HSE gives Fe substituting for Si in akimotoite (MgSiO3) [R-3] (7.14% Fe) (remark: doubtful: the result may owe much to the strain of another method's geometry) a calculated width of the largest electronic gap close to EF of 3.440 eV and a calculated E_LUMO − E_HOMO of 3.440 eV. In experiments on undoped MgSiO3 (enstatite, Pbca), the band gap is 8.8 eV (300 K, normal-incidence specular reflectance). HSE predicts that CaCr2Se4 [P2/m] has a calculated width of the largest electronic gap close to EF of 1.000 eV, a calculated E_LUMO − E_HOMO of 1.000 eV and a largest local magnetic moment (spin contribution) of 3.175 μB. HSE predicts that InLaO₃ [P6₃/mmc] has a calculated width of the largest electronic gap close to EF of 3.676 eV and a calculated E_LUMO − E_HOMO of 3.676 eV. LDA gives IrO₁₂Sc₆ [R-3] a calculated width of the largest electronic gap close to EF of 2.584 eV and a calculated E_LUMO − E_HOMO of 0.147 eV.